DFT results

formula	space group	case	theory	remark	computed band gap [eV]
MgCd2HgSSe3	Pm	-	B3PW91	-	1.74
Ga₄Al₂N₄SbP	Cm, No. 8	-1.5% equibiaxial strain in (100)	SOGGA	-	0.00
TiZr₃SSe₇	P3m1, No. 156	-	rVV10	doubtful: the gap is so narrow that the bands may be crossed or inverted	0.05
half-Heusler TiPtGe	F-43m, No. 216	-	hybrid DFT (HSE06)	-	1.63
Y₄SbS₃	I4/mmm, No. 139	-	DFT (PBEsol)	-	0.00
Rb2SnZn2Te4	C2/m	-	DFT (LDA)	-	0.41
Mg2Hg4Se3S3	P1	-	hybrid DFT (HSE06)	-	1.15
Br	Fmmm	at 2 GPa	HISS	-	0.81
Sc3Ag2Zn3	P-62m	-	DFT (LDA)	-	0.00
Pd2InF8	C2/m	-	HISS	-	0.00
SrSeO₄ (strontium selenate)	I4₁/a, No. 88	-0.75% equibiaxial strain in (001)	hybrid DFT (HSE06)	-	5.89
TaWVC₃	R3, No. 146	-	DFT (LDA)	-	0.00
Li₄CuBr₅	R3m, No. 160	-	hybrid DFT (HSE06)	-	3.37
Ba₄N₂FBr	R-3m, No. 166	-	PBEsol0	-	2.51
antiperovskite Gd₃AlC	-	-1.2% equibiaxial strain in (001)	HSEsol	-	0.00
rhombohedral barium bismuth oxide	-	+0.75% equibiaxial strain in (11-20)	DFT (LDA)	doubtful: the cells may differ in a second way, such as a distortion that only some of them made, so their differences needn't come from the stated change	0.00